DFT results

ordered AlAs0.5Sb0.5 (Pmn21, orthorhombic) (at 3 GPa) was studied in r2SCAN meta-GGA (remark: without LO-TO splitting), where its ω_max(Γ) equals 377 1/cm.

Within DFT (PBEsol), KAuTe (F-43m) (remark: without LO-TO splitting) is found to have an ω_max(Γ) of 170 1/cm.